Computed values

* W3Si2Ge4 (space group Fmm2): PBE volume 14.8 Å³/atom
* SnGe2Sb2Te6 (space group Cm): LDA density of states within about 0.4 eV of the Fermi level 0.200 states/eV per atom
* Ge₃SSeTe (space group P3m1), (112̄0) facet, film thickness 9.9 Å: PBEsol ionization energy 4.69 eV
* ZrTi$_2$(10-10) surface (space group P6/mmm), d$_{slab}$ = 12.1 Å: PBE density of states within about 0.2 eV of the Fermi level 1.416 states/eV per atom
* InGaP$_2$ (space group R3m): LDA theoretical widest gap near the Fermi level 0.571 eV, theoretical gap between filled and empty levels 0.571 eV; vs experiment: Ga0.5In0.5P (alloy, F-43m): band gap = 1.9 eV (298 K, direct, random alloy (disordered Ga/In))
* RuCuAl4 (space group I422), (100) surface, 5.9 Å film: LDA (remark: doubtful: it includes the strain energy of another functional's geometry) surface energy 2.03 J/m2
* Fe$_3$Ga, (111)-cut slab, thickness ~8 Å, Pt replacing the outermost Fe atoms: PBE density of states within about 0.2 eV of the Fermi level 0.696 states/eV per atom, spin polarisation near the Fermi level -37.64 %, largest spin moment on one atom 2.594 μB
* B3 MgTe(110) surface, d$_{slab}$ = 11.5 Å: rSCAN electron affinity 3.29 eV
* WSiC$_2$ (space group P3m1): r2SCAN density of states within about 0.2 eV of the Fermi level 0.259 states/eV per atom, mean Fermi velocity 4.763 10⁵ m/s
* LiBiCl$_4$ (space group C2/m), 2D slab, 1-layer: PBE+D3 electron affinity 4.33 eV
* NbRu$_2$Al(110) surface (space group P4/mmm), d$_{slab}$ = 8.8 Å: PBE mean distance to the nearest neighbour 2.605 Å, distance between the film's outermost nuclei 6.740 Å, shortest distance between two atoms 2.545 Å
* RuRh$_2$CoAl$_4$ (space group P4mm): PET-OMat-S (machine-learned potential) volume 13.1 Å³/atom
* α-SnO (space group P4/nmm), sheet, 1 layer: PBEsol electron affinity 2.51 eV; vs experiment: SnO (P4/nmm): electron affinity = 3.8 eV (printed film about 4 nm thick, UPS)
* δ-HfN(001) surface, d$_{slab}$ = 9.0 Å: PBEsol work function 2.26 eV; vs experiment: HfN (Fm-3m): work function = 3.7 eV
* Zn$_2$Ge$_2$As$_3$P (space group C2): PBE energy of formation -0.18 eV/atom
* HfSnO4 (space group P21/c), (001) surface, 8.0 Å film: r2SCAN ionization energy 6.85 eV
* NiO (space group R-3m), neutral $\mathrm{H_{i}}$, 28-atom supercell, O-rich conditions: PBEsol defect formation energy 1.54 eV
* Ga$_4$PAs$_3$ (space group Amm2), neutral $\mathrm{P_{Ga}}$ (next to 4 As), -1.5% biaxial (001) strain, 48-atom supercell, elemental reference states: PBEsol+D3(BJ) (remark: doubtful: it includes the strain energy of another functional's geometry) defect formation energy 2.46 eV
* Ba$_2$HF$_3$(11-20) surface (space group R3m), d$_{slab}$ = 8.7 Å: PBEsol distance between the film's outermost nuclei 6.695 Å, shortest distance between two atoms 2.550 Å
* Y$_2$TeSe (space group R-3m), neutral $\mathrm{V_{Se}}$, supercell of 28 atoms: PBEsol density of states within about 0.4 eV of the Fermi level 0.530 states/eV per atom
* InSb (space group Cmcm), neutral $\mathrm{V_{Sb}}$ (next to 6 In), supercell of 24 atoms: PBE mean outward shift of the defect site's first shell of neighbours -0.068 Å, largest shift of a host atom 1.141 Å
* TiWAl$_6$ (space group C2/m), neutral $\mathrm{V_{Al}}$ (next to 8 Al, 2 Ti and 2 W), supercell of 24 atoms: r2SCAN mean outward shift of the defect site's first shell of neighbours -0.021 Å, largest shift of a host atom 0.101 Å
* CuRh$_2$Se$_4$ (space group I4$_1$/amd), neutral $\mathrm{V_{Se}}$, 28-atom cell, chemical potentials of the pure elements: PBEsol defect formation energy 2.24 eV
* InAl3O6 (space group R3): PBE volume 9.7 Å³/atom